Calculated properties

| crystal | space group | case | functional | remark | conduction band minimum below the vacuum level [eV] |
|---|---|---|---|---|---|
| rhombohedral magnesium zirconium trioxide (MgZrO3) | R-3 | (0001) surface, film thickness 9.4 Å | HISS | - | 0.80 |
| BaCa2Br6 | P-31m | (11-20) surface, 7.4 Å film | vdW-DF2 | - | 3.13 |
| (110)-oriented monoclinic Lu2Zr2O7 surface | C2/m | film thickness 16.3 Å | HISS | - | 2.43 |
| trigonal HfSTe | P3m1 | free-standing 2D crystal, 2-layer stack | HSE06+D3(BJ) | - | 4.53 |
| monoclinic trihafnium tetranitride (Hf3N4) | C2/m | (001) surface, film thickness 5.4 Å | r2SCAN+rVV10 | - | 3.02 |
| (100)-oriented monoclinic SrSnS2 surface | P21/m | film thickness 4.2 Å | HISS | - | 2.08 |
| monoclinic In4S3Se3 | Pm | free-standing 2D crystal, 2-layer stack | r2SCAN+D3(BJ)-ATM+SOC | doubtful | 4.42 |
| (10-10)-oriented hexagonal NaGeSb surface | P63mc | film thickness 3.5 Å | hybrid DFT (HSE06) | - | 3.90 |
| orthorhombic ZrSnTe4 | Cmc21 | free-standing 2D crystal, 2-layer stack | r2SCAN+D3(BJ) | - | 4.08 |
| SrBiSe2F | - | free-standing 2D crystal | r2SCAN+rVV10 | doubtful: the cell's symmetry or starting geometry may have kept it from a lower structure | 4.38 |
| InAlTe3 | P21/c | (010) surface, 16.2 Å film | DFT-PBEsol | - | 4.70 |
| monoclinic HfSnS4 | C2/c | free-standing 2D crystal, 2-layer stack | DFT (LDA) | - | 5.93 |
| LaCO | C2/m | (010) surface, 7.9 Å film | optB88-vdW | - | 1.81 |
| (110)-oriented chalcopyrite MgSnSb2 surface | - | film thickness 9.2 Å | vdW-DF3-opt1 | - | 4.54 |
| (110)-oriented cubic CaCuBi surface | F-43m | film thickness 7.0 Å | hybrid DFT (HSE06) | - | 3.36 |
| (001)-oriented monoclinic NaSO2 surface | P2/c | film thickness 5.8 Å | DFT (r2SCAN) | - | 1.60 |